Calculated properties

reaction Zr(N(CH3)2)3Cp(g) + Si2Cl6(g) + 4 H2(g) → ZrSi2(s) + 3 CH3NCH2(g) + 5/2 C2H4(g) + 6 HCl(g) by RPBE//rev-vdW-DF2 (remark: this method missed its lab check, putting depositions too far uphill) → electronic reaction energy 6.72 eV, reaction free energy with each gas at 1 bar (200 °C) 2.28 eV, reaction free energy with each gas at 1 bar (300 °C) 1.39 eV, reaction free energy with each gas at 1 bar (400 °C) 0.52 eV
the reaction RhH(PF3)4(g) + Al(N(CH3)2)3(g) → RhAl(s) + HN(CH3)2(g) + 4 PF3(g) + 2 CH3NCH2(g) + H2(g) by rev-vdW-DF2 (remark: this method missed its lab check, putting depositions too far uphill) → electronic reaction energy 2.88 eV, reaction free energy with each gas at 1 bar (200 °C) -2.06 eV, reaction free energy with each gas at 1 bar (300 °C) -2.97 eV, reaction free energy with each gas at 1 bar (400 °C) -3.87 eV